HfZr3Ag2 (space group #99) by r2SCAN => Im ε_inter at ħω = 3 eV 15, Im ε_inter at ħω = 5 eV 7.0
CuP4Se3I (space group Cmce) by HSE06 => calculated energy gap 1.83 eV
Cr4Ni (space group #69) by r2SCAN => electron occupation of the 3d subshell per chromium atom 5.1, occupied Cr 3d band center relative to the Fermi level -2.47 eV, electron occupation of the 3d subshell per nickel atom 8.8, occupied Ni 3d band center relative to the Fermi level -2.01 eV
Ni6OF11 (space group #38) by r2SCAN+U shifted to the HSE06 gap => long-wavelength limit of the optical refractive index n_∞ 1.62, high-frequency dielectric constant 2.63, n at 589 nm 1.66, long-wavelength Δn 0.090, birefringence (λ = 589 nm) 0.134, ν_d 15